r²SCAN+rVV10 predicts that the (101) surface plane of Mg3HfO2(BO3)2 [P21/c, #14] has a surface energy of 1.10 J/m2.
r2SCAN predicts that YAuO2 [P63/mmc, #194] has a formation energy per atom of -2.44 eV/atom.
r2SCAN predicts that CsK6Lu7Hf5O24 [C2/m, #12] has a weighted surface energy γ̄ (Wulff shape) of 0.35 J/m2, a Wulff area ratio A_{hkl}/A_total for the dominant form of 72 %, a flatness of the minimum-surface-energy crystal shape of 4.98, an elongation of the Wulff polyhedron of 1.18, a sphericity (Wulff construction) of 0.57 and a formation energy E_f of 5 nm NPs of -3.174 eV/atom.
r²SCAN+D4 gives PtGa3Te [R-3m, #166] a computed energy gap of 0.00 eV.
r2SCAN gives Mg2Pt13Ag5 [C2/m, #12] a net spin moment of 0.00 μB per atom.
r2SCAN predicts that the (311) surface plane of Fe2Pt6Be [Fm-3m, #225] has a work function of 5.02 eV.
r²SCAN+U predicts that MnGa(PO4)2 [P-1, #2] has a computed min. direct gap of 1.88 eV.
r²SCAN+rVV10 gives the (11-1) surface of Ac2MgHfSe6 [P21/c] a surface energy of 0.81 J/m2.
r2SCAN gives AlSi2C2N [Pmn21] a volumetric mass density of 3.23 g/cc and a crystal binding energy relative to isolated atoms of 6.19 eV/atom.
r2SCAN predicts that ErGa6 [P4/nbm] (remark: 4f levels left out) has a computed energy gap of 0.00 eV.
PBEsol gives CaIrSi [P4/nmm, #129] (elements: metals) a minimum anti-site pair energy of 3.51 eV.
r²SCAN+rVV10 gives NiSnF8 [C2/m, #12] an elastic shear modulus of 21 GPa and a Young's modulus of 53 GPa.
r2SCAN predicts that Y2IrGe6 [Cmce, #64] has a bulk modulus of 104 GPa.
r²SCAN+rVV10 gives Y3Ge5Br [I-4m2, #119] a net spin moment of 0.00 μB per atom.
r²SCAN+rVV10 gives Na2ThN2 [P-3m1, #164] a cell volume per atom of 15.6 Å³ per atom.
r2SCAN predicts that Cr4C3N [Pmm2, #25] has a cell volume per atom of 8.1 Å³ per atom.